Simulation summary

[r2SCAN ΔSCF on r2SCAN+rVV10 geometries] clean GaAs(110) surface, Cl atom (bonded to Ti, and to Ga of the surface; one of 2 alike) of intact adsorbed TiCl4, surface coverage 0.74 nm⁻² (remark: not checked against measurements): core-level Cl 2p3/2 binding-energy shift (relative to Cl bonded to Ti in gaseous TiCl4) = -2.28 eV, initial-state part of the Cl 2p3/2 shift (relative to Cl bonded to Ti in gaseous TiCl4) = -0.43 eV, final-state (screening) part of the Cl 2p3/2 shift (relative to Cl bonded to Ti in gaseous TiCl4) = -1.85 eV
[ωB97M-V/SMD//B3LYP-D4] aqueous cleavage of the Sn-O bond of Sn(OH)3-OSn(OH)2CH3 (a cluster model of a tin-oxo resist) by HF with H3O⁺, 3 additional explicit water molecules, 1 M preassociated etchant, incoming ligand binds to the metal first (remark: this method missed its lab check; the change with temperature is unreliable; the metal has fewer neighbors than in many solids, so may react far more easily than its film; the metal may hold too few waters; ωB97M-V's barriers on metals are below measured ones; forms with a further bridge, which can be much lower, were left out): log10 of the Eyring rate per bond in s⁻¹ (80 °C, 1 mol/L of preassociated etchant) = 5.5
[PW6B95-D3(BJ)//ωB97X-D3(BJ)] metathesis reaction MoH(O)2Br + AlH3 → MoH2(O)2 + AlH2Br in the gas phase (remark: not checked against measurements): reaction enthalpy at 298 K = -5.0 kJ/mol
[harmonic transition-state theory on r2SCAN+rVV10//rev-vdW-DF2] reaction HCHO* → HCO* + H* on Rh(111) precovered with 1.3 hfac per nm², 1.57 nm² cell, hfac: hexafluoroacetylacetonate (remark: the same calculation in rev-vdW-DF2 missed its lab check on clean surfaces' barriers; the slab's lower magnetic state isn't used): log10 of the forward rate constant in s⁻¹ (200 °C) = 13.0, log10 of the forward rate constant in s⁻¹ (300 °C) = 13.1, log10 of the forward rate constant in s⁻¹ (400 °C) = 13.1, log10 of the backward rate constant in s⁻¹ (300 °C, per site at unit coverages) = 7.1
[harmonic transition-state theory on optB88-vdW//rev-vdW-DF2] the reaction Ta((CH3)3CN)(N(CH3)2)* → Ta(N(CH3)2)* + (CH3)3CN* on Al-terminated Al3Ta(110) precovered with 17.2 Al per nm², 1.4 nm² cell (remark: the same calculation in rev-vdW-DF2 missed its lab check on clean surfaces' barriers; the surface itself rearranges; an adsorbed state may be short-lived; the barrier may be too high, as the path starts above the reactants' lowest state; the saddle has no imaginary mode on a rigid slab; a lower path, on which other bonds change too, may exist): log10 of the backward rate constant in s⁻¹ (300 °C, per site at unit coverages) = 2.3
[rev-vdW-DF2//r2SCAN+rVV10] hydroxylated monoclinic HfO2 (-111) with terminal OH, bridging OH and H2O densities of 2.3, 2.3 and 2.3 nm⁻² respectively, reaction O-H* + SiH2(NEt2)2 → O-SiH2(NEt2)* + HNEt2 (first ligand exchange), surface cell area 1.31 nm² (remark: not checked against measurements): adsorption energy before reaction (negative if bound) = -0.89 eV, reaction energy (from the separated reactants to the separated products, at the best site found) = -1.00 eV
[DD-PBE0 on HSE06 geometries] rutile GeO2 (P42/mnm), Pd atom occupying a Ge lattice site, charge -1, spin 1/2, about C2h symmetry, nucleus: Pd with 6 O at 1.97 to 2.08 Å, part of the defect and with the most spin: net spin on the atom (in its Voronoi cell) = 0.665 electrons
[HSE06 on r2SCAN geometries] amorphous In-Ga-Zn oxide (In:Ga:Zn = 2:3:1), O atom (bonded to 2 In and 1 Ga; 2.62 Å from the defect) at interstitial H (charge -1; as H on metal; nearest metals Ga at 1.7 Å, In at 1.9 Å, Ga at 2.8 Å, Ga at 3.0 Å and Ga at 3.0 Å) (remark: such values missed their lab check; a learned potential made the glass; usually not the lowest form at this charge): quadrupole coupling C_Q of ¹⁷O = 3.46 MHz
[r2SCAN+rVV10] unsupported (-111) nanosheet comprising 6 cationic layers of m-ZrO2 (P21/c), unpassivated, 1 Nb on Zr sites and 1 N on O sites per 44 Å² surface cell, dopants in the subsurface cation layer (remark: not checked against measurements; the k-mesh can miss a band edge): ionisation energy (face near the dopants) = 6.86 eV, ionisation energy (far face) = 6.73 eV, electron affinity (face near the dopants) = 3.43 eV, electron affinity (far face) = 3.29 eV, calculated band gap (counting any surface states) = 3.43 eV
[HSE06-D3(BJ)//r2SCAN+rVV10 with a ωB97M-V cluster correction] diamond(111) fully capped with H (one H per top C, 1.0 ML), etch step (*C)3CH + HCl(g) → (*C)3CCl + H2(g) (HCl replacing H), 0.88 nm² supercell (remark: not checked against measurements): adsorption energy before reaction (negative if bound) = -0.14 eV, reaction energy (from the separated reactants to the separated products) = 0.65 eV, reaction energy (from the separated reactants to the adsorbed products, before desorption) = 0.59 eV, desorption energy of the gaseous product = 0.06 eV
[r2SCAN] amorphous In-Ga oxide (In:Ga = 3:1), Ga atom (bonded to 4 O; 3.29 Å from the defect) at an O vacancy with one H 2.6 Å away (charge -1; as H on metal; the missing O was bonded to 3 In; the metals nearest to the vacant site are In at 1.6 Å, In at 2.2 Å, In at 2.5 Å, In at 2.8 Å and Ga at 3.0 Å) (remark: not checked against measurements; a learned potential made the glass; it may ionize in a larger cell; metals trap two of the electrons, and in HSE06 such forms are almost never as stable as charge +1; without the cell's charged background, about 0.2 eV higher per unit of positive charge; with the core hole its sign may differ): initial-state Ga 1s binding-energy shift (relative to its element's mean in the defect-free film) = 0.19 eV, initial-state Ga 1s binding-energy shift (relative to the same atom without the defect) = -0.12 eV
[DD-PBE0 on HSE06 geometries] baddeleyite (ZrO2), C atom occupying an O lattice site next to a N atom occupying an O lattice site, charge +2, spin 1/2, on the O site with 3 Zr at a mean 2.09 Å and the O site with 3 Zr at a mean 2.09 Å, about C1 symmetry, nucleus: Zr with 5 O at 2.06 to 2.18 Å, 1 N at 2.28 Å and 1 C at 2.29 Å, 2.29 Å from the atom with the most spin (remark: hardly checked against measurements for such a metal; much of the isotropic part may be the PAW potential's error; the isotropic part is numerically unsure by about 3 MHz; the orbital term is left out, and may be large; the isotropic part lacks core polarization): isotropic ⁹¹Zr hyperfine coupling a = 30.4 MHz